rev-vdW-DF2 run on bare Au(111), ordered monolayer of the carboxylic acid C8H8O2 (R-COOH → RCOO* + ½ H2, R = benzyl), 4.58 molecules per nm², 2 per cell (remark: this kind of calculation missed its lab check; such tilts were far too large; without the herringbone reconstruction) finished: mean tilt angle θ of the tails relative to the surface normal = 38 °